Computed values

Calculations on an In atom (neighbours O at 2.12, 2.14, 2.20 and 2.25 Å; H at 1.87 Å; nearest metal Zn at 2.98 Å; 1.87 Å from the defect) at an O vacancy holding one H (charge +1; as H on metal; the missing O was bonded to 2 In and 2 Zn; nearest metals In at 2.0 Å, Zn at 2.2 Å, Zn at 2.2 Å, In at 2.6 Å and Zn at 3.2 Å) in glassy InGaZnO4 with r2SCAN ΔSCF (remark: not checked against measurements; a learned potential made the glass; without the cell's charged background, about 0.2 eV higher per unit of positive charge) yield a core-level In 3d binding-energy shift (relative to its element's mean in the defect-free film) of 0.66 eV.